Simulation summary

* low quartz (SiO2), pair made of a Hf atom occupying a Si lattice site and a N atom occupying an O lattice site, charge +1, spin 1, about C1 symmetry, nucleus: O with 1 Si at 1.62 Å and 1 Hf at 1.91 Å, 2.73 Å from the atom with the most spin: r²SCAN on HSE06 geometries nuclear quadrupole coupling constant of ¹⁷O -2.39 MHz, spin-up minus spin-down electron count in the atom's Voronoi cell 0.046 electrons
* corundum (Al2O3), pair made of a Ca atom occupying an Al lattice site and Cu at an interstitial site, charge -1, spin 1/2, about C3 symmetry, nucleus: O with 3 Al at 1.79 to 1.88 Å and 1 Cu at 2.10 Å, 2.46 Å from the atom with the most spin, mean of 3 alike: PBEsol on HSE06 geometries (remark: this charge is never the stable one; the sign means little, as η is near 1) nuclear quadrupole coupling constant of ¹⁷O 1.37 MHz
* monoclinic ZrO2 (space group P21/c), Pd on Zr's site, charge +2, spin 1, about C1 symmetry, nucleus: O with 1 Pd at 1.99 Å and 2 Zr at 2.33 to 2.45 Å, with the most spin: r²SCAN on HSE06 geometries (remark: a lower, rearranged state exists) nuclear quadrupole coupling constant of ¹⁷O -9.09 MHz, spin-up minus spin-down electron count in the atom's Voronoi cell 0.772 electrons
* cubic Y2O3 (space group Ia-3), Ti on Y's site, charge +2, spin 1/2, on the Y site with 6 O at a mean 2.28 Å, about C1 symmetry, nucleus: O with 1 Ti at 1.90 Å and 3 Y at 2.40 to 2.54 Å, 2.83 Å from the atom with the most spin: r²SCAN on HSE06 geometries nuclear quadrupole coupling constant of ¹⁷O -1.56 MHz, spin-up minus spin-down electron count in the atom's Voronoi cell 0.062 electrons
* monoclinic HfO2 (space group P21/c), Lu on Hf's site next to interstitial Cu, charge +1, spin 1/2, about C1 symmetry, nucleus: O with 1 Cu at 1.90 Å, 2 Hf at 2.13 to 2.15 Å and 1 Lu at 2.28 Å, 1.9 Å from the atom with the most spin: r²SCAN on HSE06 geometries nuclear quadrupole coupling constant of ¹⁷O -4.04 MHz, spin-up minus spin-down electron count in the atom's Voronoi cell 0.105 electrons
* monoclinic Ga2O3, pair made of a S atom occupying an O lattice site and a S atom occupying an O lattice site, charge +1, spin 1/2, on the O site with 3 Ga at a mean 1.91 Å and the O site with 3 Ga at a mean 1.91 Å, about Ci symmetry, nucleus: O with 3 Ga at 1.84 to 1.95 Å, 3.14 Å from the atom with the most spin, mean of 2 alike: r²SCAN on HSE06 geometries (remark: this charge is never the stable one) nuclear quadrupole coupling constant of ¹⁷O 5.20 MHz, spin-up minus spin-down electron count in the atom's Voronoi cell 0.015 electrons
* rutile GeO2 (space group P42/mnm), As on Ge's site next to N on O's site, charge +1, spin 1/2, about Cs symmetry, nucleus: O with 1 As at 1.86 Å and 2 Ge at 1.93 Å, 2.63 Å from the atom with the most spin, mean of 2 alike: r²SCAN on HSE06 geometries nuclear quadrupole coupling constant of ¹⁷O 8.30 MHz, spin-up minus spin-down electron count in the atom's Voronoi cell 0.026 electrons
* MgO, pair made of a Na atom occupying a Mg lattice site and the O vacancy, charge 0, spin 1/2, about C4v symmetry, nucleus: O with 6 Mg at 2.09 to 2.13 Å, 2.09 Å from the atom with the most spin, mean of 4 alike: PBEsol on HSE06 geometries (remark: the sign means little, as η is near 1) nuclear quadrupole coupling constant of ¹⁷O -0.49 MHz
* HfSiO4 (space group I41/amd), P on Si's site next to P on Si's site, charge -1, spin 1/2, about C1 symmetry, nucleus: O with 1 P at 1.58 Å and 2 Hf at 2.17 to 2.35 Å, 3.15 Å from the atom with the most spin: r²SCAN on HSE06 geometries (remark: this charge is never the stable one) nuclear quadrupole coupling constant of ¹⁷O -5.45 MHz, spin-up minus spin-down electron count in the atom's Voronoi cell 0.019 electrons
* ZrHfO4 (space group Pc), pair made of a W atom occupying a Hf lattice site and H at an interstitial site, polar orthorhombic phase, Hf and Zr in alternate (001) planes, charge +1, spin 1, about C1 symmetry, nucleus: O with 1 W at 2.07 Å, 2 Zr at 2.15 to 2.28 Å and 1 Hf at 2.23 Å, 2.07 Å from the atom with the most spin: PBEsol on HSE06 geometries (remark: the sign means little, as η is near 1) nuclear quadrupole coupling constant of ¹⁷O 1.55 MHz